Simulation summary

* Cd5HgSTe5 (No. 25): HSE06 calculated density 5.916 g/cm3, average nearest-neighbor distance ⟨d_NN⟩ 2.777 Å, lattice constant a 4.570 Å, b 4.570 Å, cell parameter along the c axis 19.25 Å, Hg-site bond length averaged over the 4 nearest neighbours 2.831 Å